{"formula": "LiFeI4", "sg": "#10", "case": "nonmagnetic calculation", "xc": "r2SCAN+rVV10", "lattice constant a [Å]": 7.036, "lattice constant b [Å]": 3.818, "lattice constant c [Å]": 6.998, "density [g/cm³]": 5.284, "mean distance to the nearest neighbour [Å]": 2.668}
{"formula": "WAlO4", "sg": "Cmmm", "case": "+0.75% biaxial strain in the (001) plane", "experimental value": "unstrained WAlO4 (C2/m): density = 7.69 g/cm³ (single crystal)", "xc": "r²SCAN", "lattice constant a [Å]": 6.380, "lattice constant b [Å]": 6.685, "lattice constant c [Å]": 2.814, "density [g/cm³]": 7.604, "mean distance to the nearest neighbour [Å]": 1.905, "shortest distance from W to its first shell of neighbours [Å]": 1.915}
{"formula": "9R-BaSiO3", "case": "+1.5% equibiaxial strain in (0001)", "experimental value": "unstrained BaSiO3 (orthorhombic, P212121): density = 4.399 g/cm³ (298 K)", "xc": "HSE06", "lattice constant a [Å]": 5.618, "lattice constant c [Å]": 19.88, "density [g/cm³]": 5.871, "mean distance to the nearest neighbour [Å]": 2.014, "shortest distance from O to its first shell of neighbours [Å]": 1.787, "longest distance from O to its first shell of neighbours [Å]": 1.874}
{"formula": "TiV2Cr", "sg": "#71", "xc": "r²SCAN", "lattice constant a [Å]": 2.972, "lattice constant b [Å]": 4.324, "lattice constant c [Å]": 8.466, "density [g/cm³]": 6.159, "mean distance to the nearest neighbour [Å]": 2.491}